First-principles data

When MgAs4 (space group P41212) (temperature: 900, bands: hse06, carriers: electrons, doping: 19) is calculated with perturbation theory (r2SCAN), the high-frequency dielectric constant used as input to AMSET is 11.4.

We ran perturbation theory (r2SCAN) on ordered Mg0.25Cd0.5Zn0.25O (space group Imma) and found that its high-frequency dielectric constant used as input to AMSET is 4.8.

When CdSbAs (space group I212121) (temperature: 900, bands: hse06, carriers: holes, doping: 19) is calculated with perturbation theory (r2SCAN), the high-frequency dielectric constant used as input to AMSET is 15.2.

When quaternary Heusler AlCoFeTi (temperature: 300, bands: hse06, carriers: electrons, doping: 19) is calculated with perturbation theory (r2SCAN), the high-frequency dielectric constant used as input to AMSET is 35.6.

We ran perturbation theory (r2SCAN) on HgSe3 (space group C2) (temperature: 600, bands: hse06, carriers: electrons, doping: 19) and found that its high-frequency dielectric constant used as input to AMSET is 11.1.

When BeBaSiSe4 (space group Ama2) (temperature: 300, bands: hse06, carriers: holes, doping: 19) is calculated with perturbation theory (r2SCAN), the high-frequency dielectric constant used as input to AMSET is 5.0.

When NbTe3Br (space group C2/c) (temperature: 600, bands: hse06, carriers: electrons, doping: 19) is calculated with perturbation theory (r2SCAN), the high-frequency dielectric constant used as input to AMSET is 10.5.

When Al2HgGeAs4 (space group I-42m) (temperature: 600, bands: hse06, carriers: electrons, doping: 19) is calculated with perturbation theory (r2SCAN), the high-frequency dielectric constant used as input to AMSET is 12.1.